compound; symmetry; case; functional; remark; result
Al(C2H5)2Cp adsorbed on Al/Cu-terminated θ-CuAl2(101); -; -; detailed balance with unit sticking on rev-vdW-DF2; this method missed its lab check on binding energies; "lg(k_des/s⁻¹) at T = 200 °C 3.9; lg(k_des/s⁻¹) at T = 300 °C 6.3; lg(k_des/s⁻¹) at T = 400 °C 8.0"
Si vacancy near the interface of HfO2/SiO2 on (110)-oriented Si; -; in Si, d = 2.8 Å from interface 1 (top Si(110) face/SiO2), site CN = 4 (Si); HSE06; "one site in one model; one charge is only metastable; includes a wider rearrangement of the stack; this method missed its lab check; includes rebonding"; "energy level above the valence band of silicon for a vertical change of charge state from +1 to 0 0.67 eV; relaxation energy after the vertical transition from charge +1 to 0 0.98 eV; offset ΔQ of the potential energy minima in the configuration coordinate diagram, +1/0 20.4 amu^½ Å"
zirconium silicate; I4_1/amd; zirconium-site barium; DD-RSH-CAM; -; emission FWHM at room temperature for electron capture in charge state -1 0.87 eV
TiN(100) (clean surface); -; "C atom (in C11H10Co2O5; bonded to O and 2 Co) of the adsorbed product of the step CCTBA → CO* + C11H10Co2O5* (CCTBA dissociates at its Co-C bond), θ = 0.86 nm⁻²"; RPBE ΔSCF on r2SCAN+rVV10 geometries; "its lab check passed, but had no case like this; the product may have lower forms"; C 1s binding energy (referenced to the Fermi level, calibrated to one measured line) 285.85 eV
the aqueous cleavage of the Al-O bond of Al(OH)2(H2O)-OSi(OH)3 (a cluster model of a silicate of Al) by OH⁻; -; 3 further explicit waters, etchant at 1 mol/L, hydrolysis; ωB97M-V/SMD//B3LYP-D4; "this method missed its lab check; includes the metal's uptake of water; the metal may hold too few waters; forms with a further bridge, which can be much lower, were left out"; "electronic energy of the pre-reaction complex with respect to the separated reactants -165.4 kJ mol⁻¹; TS electronic energy relative to free reactants (Al-O bond breaking) -109.2 kJ mol⁻¹; electronic energy of the product complex relative to the isolated reactants -140.6 kJ mol⁻¹"
amorphous In-Ga oxide (In:Ga = 2:1); -; "In atom (bonded to 6 O; 2.93 Å from the defect) at interstitial H (charge -1; as H on metal; nearest metals In at 1.7 Å, In at 2.7 Å, In at 2.9 Å, In at 3.3 Å and In at 3.4 Å)"; LAK on r2SCAN geometries; "such values missed their lab check, which had only other elements; a learned potential made the glass; usually not the lowest form at this charge; includes a lasting rearrangement of the glass"; C_Q(¹¹⁵In) 127 MHz
adsorbed C2H6 on a bare monoclinic HfO2 (001) surface; -; associative (non-dissociative) adsorption at 0.95 nm⁻²; r2SCAN+rVV10; the surface is metastable, as it has a lower form; "shortest bond length between an H atom of the adsorbate and an Hf atom of the surface 2.40 Å; largest Δr(C–H) upon adsorption 0.016 Å; largest change in d(C–C) from the free to the adsorbed molecule -0.006 Å"
tetragonal STO; -; titanium-site chromium, charge -1, spin 3/2, about C1 symmetry, nucleus: Ti with 6 O at 1.86 to 2.05 Å, 3.84 Å from the atom with the most spin, mean of 3 alike; HSE06; "hardly checked against measurements for such a metal; some of the distortion may be the host's own; its structure isn't quite that of the measured centre"; "isotropic hyperfine parameter a for ⁴⁷Ti 0.92 MHz; axial component of the ⁴⁷Ti hyperfine tensor, (A∥ − a_iso)/2 -0.02 MHz"